Computed values

Calculations on one impact of a neutral 25 eV Ar atom on H-terminated Si(100)-(2×1) with 6.8 H per nm² replaced by Cl (normal-incidence trajectory, lateral offset 1.95 Å from Cl (1.9 Å above top) and 1.23 Å from Si (2.5 Å below top), T = 0 K) with r2SCAN molecular dynamics (remark: one trajectory, not a mean) yield a maximum depth d_max of Ar below the topmost host atom (negative above it) of 1.44 Å, a distance of closest approach between the projectile and any Cl atom of 2.15 Å, a distance of closest approach between the projectile and any Si atom of 1.70 Å, a maximum Si recoil energy in the slab of 6.21 eV and a maximum Cl recoil energy in the slab of 2.01 eV. Calculations on one impact of a neutral 50 eV Ar atom on clean W(110) surface (normal incidence, aim line 1.57 Å off one topmost W and 1.69 Å off a second topmost W, 0 K) with PBEsol molecular dynamics (remark: not checked against measurements; one trajectory, not a mean) yield a maximum depth d_max of Ar below the topmost host atom (negative above it) of 0.81 Å and a largest energy transferred to a single slab atom of 15.38 eV. With r2SCAN molecular dynamics, we obtain for one impact of a neutral 25 eV Ar atom on bare MgO(100) surface (incident along the normal, on a line that passes 1.09 Å from O at the top and 1.11 Å from Mg at the top, slab at 0 K) (remark: one trajectory, not a mean) a maximum depth d_max of Ar below the topmost host atom (negative above it) of -0.25 Å, a distance of closest approach between the projectile and any Mg atom of 1.67 Å and a distance of closest approach between the projectile and any O atom of 1.79 Å. Calculations on one impact of a neutral 25 eV Ar atom on clean Cu(100) surface (normal incidence, aim line 0.95 Å off one topmost Cu and 1.75 Å off a second topmost Cu, 0 K) with r2SCAN molecular dynamics (remark: one trajectory, not a mean) yield a maximum depth d_max of Ar below the topmost host atom (negative above it) of -0.47 Å, a distance of closest approach between the projectile and any Cu atom of 1.50 Å and a maximum Cu recoil energy in the slab of 9.19 eV. Calculations on one impact of a neutral 50 eV Ar atom on tetragonal α-cristobalite SiO₂(101) with 4.9 singly hydroxylated Si per nm² (incident along the normal, aimed at a point 0.1 Å from the highest Si atom, on a line that passes 0.87 Å from O at the top and 1.68 Å from H 0.1 Å above the top, slab at 0 K) with r2SCAN molecular dynamics (remark: one trajectory, not a mean) yield a maximum depth d_max of Ar below the topmost host atom (negative above it) of 0.44 Å, a distance of closest approach between the projectile and any H atom of 2.06 Å, a distance of closest approach between the projectile and any O atom of 1.54 Å, a distance of closest approach between the projectile and any Si atom of 1.59 Å, a maximum Si recoil energy in the slab of 6.03 eV and a maximum O recoil energy in the slab of 17.11 eV. Calculations on one impact of a neutral 25 eV Ar atom on (0001) surface of β-Si₃N₄ bearing 6.0 NH₂ and 6.0 NH per nm², with 6.0 NH₂ per nm² replaced by Cl (perpendicular incidence, target point 0.1 Å from the highest Si, line 1.00 Å from Cl lying 1.7 Å above the top and 0.10 Å from Si lying 0.1 Å below the top, substrate at 0 K) with r2SCAN molecular dynamics (remark: one trajectory, not a mean) yield a maximum depth d_max of Ar below the topmost host atom (negative above it) of -1.64 Å, a distance of closest approach between the projectile and any Cl atom of 1.79 Å, a distance of closest approach between the projectile and any H atom of 2.13 Å, a distance of closest approach between the projectile and any N atom of 2.26 Å, a distance of closest approach between the projectile and any Si atom of 2.43 Å and a maximum Si recoil energy in the slab of 1.01 eV. Calculations on one impact of a neutral 50 eV Ar atom on bare monoclinic HfO₂(-111) slab (incident at 75° from the normal, on a line that passes 0.52 Å from O at the top and 1.84 Å from Hf 0.9 Å below the top, slab at 0 K) with r2SCAN molecular dynamics (remark: one trajectory, not a mean) yield a maximum depth d_max of Ar below the topmost host atom (negative above it) of -0.90 Å, a distance of closest approach between the projectile and any Hf atom of 2.51 Å, a distance of closest approach between the projectile and any O atom of 1.45 Å, a maximum O recoil energy in the slab of 15.99 eV and a maximum Hf recoil energy in the slab of 2.12 eV.